Simulation summary

formula & space group & system & theory & remark & result \\
\hline
tetragonal HfSiO4 & I41/amd & vacancy–N defect pair (V_O–N_O), charge 0, spin 1/2, about Cs symmetry, nucleus: O with 1 Si at 1.64 Å and 2 Hf at 2.11 to 2.24 Å, 1.64 Å from the atom with the most spin, mean of 2 alike & r2SCAN on HSE06 geometries & this charge is never the stable one & oxygen-17 quadrupole coupling constant (QCC) -2.69 MHz; atomic spin population (Voronoi partitioning) 0.043 electrons \\
alpha-quartz SiO2 & P3221 & Zr on Si's site next to a vacancy of Si, charge -1, spin 1/2, about C1 symmetry, nucleus: O with 1 Si at 1.59 Å and 1 Zr at 2.10 Å, part of the defect, 2.66 Å from the atom with the most spin & r2SCAN on HSE06 geometries & - & oxygen-17 quadrupole coupling constant (QCC) -3.33 MHz; atomic spin population (Voronoi partitioning) 0.037 electrons \\
monoclinic HfO2 & P21/c & interstitial N, charge +2, spin 1/2, about C1 symmetry, nucleus: O with 4 Hf at 2.08 to 2.26 Å, 2.42 Å from the atom with the most spin & r2SCAN on HSE06 geometries & - & oxygen-17 quadrupole coupling constant (QCC) -1.14 MHz; atomic spin population (Voronoi partitioning) 0.021 electrons \\
beta-Ga2O3 & - & vacancy–F defect pair (V_Ga–F_O), charge 0, spin 1, on the Ga site with 4 O at a mean 1.84 Å and the O site with 3 Ga at a mean 1.91 Å, about C1 symmetry, nucleus: O with 3 Ga at 1.87 to 2.01 Å, 3.18 Å from the atom with the most spin & DFT-HSE06 & the sign means little, as η is near 1 & oxygen-17 quadrupole coupling constant (QCC) -5.70 MHz; quadrupolar asymmetry parameter η_Q 0.92 \\